crystal & symmetry & theory & calculated electronic band gap [eV] \\
\hline
C6 Cs2 Fe1 N6 Yb1 & Fm-3m, no. 225 & HSE06 & 2.57 \\
Ag1 S3 Sn2 Te1 & R-3m, no. 166 & HSE06 & 0.48 \\
Se3 Y1 Yb1 & Cmcm, no. 63 & r²SCAN+rVV10 & 0.00 \\
Co1 Ge2 Ir1 Ta2 & Pm, no. 6 & HSE06 & 1.57 \\
C12H18Cl4N2 & P-1 & HSE06 & 4.92 \\
C2 S1 Se1 Zr4 & P-6m2, no. 187 & r2SCAN & 0.00 \\
SnTaSe4 & C2/c & HSE06 & 0.00 \\
PuTiF6 & P-1 & HSE06 & 3.10 \\
Ca1 In2 Sn6 & C2/m, no. 12 & r2SCAN & 0.00 \\
BiMgIO6 & P312 & HSE06 & 3.03 \\
As1 Ba6 Cl3 P2 & C2/m, no. 12 & HSE06 & 1.77 \\
Cr4Si4O13 & P-1 & HSE06 & 2.75 \\